First-principles data

When Co2Mo in Immm (under biaxial strain of +3% in the (001) plane) is calculated with r²SCAN (remark: without LO-TO splitting), the maximum zone-center phonon frequency (no LO-TO splitting) is 257 cm^-1.
We ran r²SCAN on CsNaMg2Sb2 in P-3m1 (remark: without LO-TO splitting) and found that its maximum zone-center phonon frequency (no LO-TO splitting) is 255 cm^-1.
We ran GGA-PBEsol on D019 Ir3Mo (under biaxial strain of +1.5% in the (0001) plane) and found that its minimum optical phonon frequency ω_min at the Γ point (imaginary modes negative) is 97.10 cm^-1.
We ran HSE on Ag2NiO4Pt in P2/m (under uniaxial strain of -1.5% in the [010] direction) (remark: without LO-TO splitting) and found that its maximum zone-center phonon frequency (no LO-TO splitting) is 731 cm^-1.
We ran DFT-LDA on K2Li2O4Pt in C2/m (remark: doubtful) and found that its hole effective mass (harmonic mean over directions) is 2.625 m_0.
We ran HSE on Cd3S2Se4Zn3 in P3m1 and found that its formation energy per atom is -0.81 eV per atom.
When MgZrPd2 in P4/mmm is calculated with r²SCAN, the density of states within about 0.2 eV of the Fermi energy is 0.690 states/eV per atom and the average electron speed at the Fermi level is 4.145 10⁵ m/s.
When YLuNb2O8 in C2 is calculated with GGA-PBEsol, the formation energy per atom is -3.23 eV per atom.
When AlMo5 in Cmmm is calculated with HSE (remark: doubtful: it includes the strain energy of another functional's geometry), the formation energy per atom is 0.01 eV per atom.
We ran HSE on Cu2SnY2 in Cmmm and found that its density of states within about 0.2 eV of the Fermi energy is 0.558 states/eV per atom.
When Ti3Au in P4/mmm (+2% biaxial strain in the (001) plane) is calculated with GGA-PBEsol, the density of states within about 0.2 eV of the Fermi energy is 0.957 states/eV per atom, the average electron speed at the Fermi level is 2.288 10⁵ m/s, the total energy per atom referenced to zero strain is 1.529 meV/atom and the mean in-plane stress σ_∥ (positive = tensile) is 0.721 GPa.
When Cd4MgTe5 in R-3m is calculated with GGA-PBEsol, the density of states within about 0.2 eV of the Fermi energy is 0.393 states/eV per atom, the Hill shear modulus is 21.98 GPa, the E_VRH is 58.16 GPa, the C11 is 82.82 GPa, the C12 is 38.17 GPa and the C13 is 42.75 GPa.